Simulation summary

According to DFT (PBEsol), TaTiCrN3 (space group P-3m1) has a net magnetization of 0.3 Bohr magnetons per atom. At the DFT (PBEsol) level, Ni5CoFe2 (space group P4/mmm) shows a net magnetization of 1.3 Bohr magnetons per atom. At the DFT (PBEsol) level, BaMn2As2 (space group I4/mmm) (+1% biaxial strain in the (110) plane) shows a net magnetization of 0.0 Bohr magnetons per atom. Experiment gives Fe4N (Pm-3m) a saturation moment per atom of 1.78 μB (0 K, absolute saturation). According to rSCAN, Fe4N (space group Pm-3m) has a net magnetization of 2.2 Bohr magnetons per atom. At the DFT (PBEsol) level, MnCdSeTe (space group Cm) ((001) biaxial strain, ε = -0.5%) shows a net magnetization of 1.2 Bohr magnetons per atom. According to DFT (PBE), MoCrN2 (space group P-3m1) has a net magnetization of 0.0 Bohr magnetons per atom. According to PBE+U, CrCdK2F7 (space group Imma) has a net magnetization of 0.3 Bohr magnetons per atom. When unstrained RuMnAs (Fe2P type, P-62m) is measured, the saturation moment per atom is 1.3 μB. At the LAK level, RuMnAs (space group P-62m) (under biaxial strain of +3% in the (0001) plane, other dimensions fixed) shows a net magnetization of 1.5 Bohr magnetons per atom. According to DFT (r2SCAN), ErGa3 (space group Pm-3m) has a net magnetization of 0.7 Bohr magnetons per atom. In experiments on unstrained Fe0.4Ni0.6 (alloy, Fm-3m), the saturation moment per atom is 1.45 μB. According to DFT (PBE), Ni3Fe2 (space group R-3m) (under biaxial strain of +1.5% in the (0001) plane, other dimensions fixed) has a net magnetization of 1.4 Bohr magnetons per atom. At the DFT-LDA level, FeZnAsCl (space group Cm) (-1.2% biaxial strain in the (001) plane) shows a net magnetization of 0.0 Bohr magnetons per atom. At the PBE+U level, TiZrMn2O6 (space group R3) (uniaxial [1-100] strain of +1.5%) shows a net magnetization of 0.0 Bohr magnetons per atom.